Ag6 cluster adsorbed on monolayer MoSe<sub>2</sub>, lowest-energy 3D or upright configuration | r2SCAN+rVV10 | shortest Ag-Ag distance within the cluster 2.70 Å | shortest distance to a surface Se atom 2.69 Å | net Bader charge on the cluster 0.34 e | net Hirshfeld spin moment on the cluster 0.0 μB | adhesion energy against the free cluster frozen in this shape (positive if bound) 2.52 eV